First-principles data

COOH on Ru(0001) precovered with C7H11 (2,4-dimethylpentadienyl) at 1.3 per nm², 1.59 nm² cell, dmpd: 2,4-dimethylpentadienyl by optB88-vdW//rev-vdW-DF2 (remark: the same calculation in rev-vdW-DF2 missed its lab check on clean surfaces; the clean surface's cell may differ in width) -> ΔE_ads relative to the clean surface (positive = weaker adsorption) -0.05 eV
clean Si0.5Ge0.5(001)-2×1 slab, gain peak (mostly the Si-H stretch of SiH bonded to two Ge and Si) in the infrared difference spectrum (after less before, reacting groups only, field normal to the surface, 20 cm-1 line width) of the step GeH4(g) → GeH3* + H* (at the two atoms of one dimer (bare Si and bare Si)), 2.5 nm² cell by r²SCAN+rVV10 (remark: not checked against measurements; the product may have lower forms) -> gain in integrated IR intensity per cell, taken as that of one line of matching height 16 km/mol